When a nearest-neighbor H_i–Vac_Ga pair in GaN (net charge -1, C1 with pseudo-Cs symmetry) is calculated with r2SCAN, the H–N bond length at the defect is 1.030 Å, the d(H···N) from the defect H to the closest acceptor it faces is 2.506 Å and the total spin magnetic moment is 1 μB. When a nearest-neighbor H_i–Sc_Al pair in AlN (q = +1, point group Cs) is calculated with HSE06 at r²SCAN's lattice, the H–N bond length at the defect is 1.028 Å and the d(H···N) from the defect H to the closest acceptor it faces is 2.14 Å.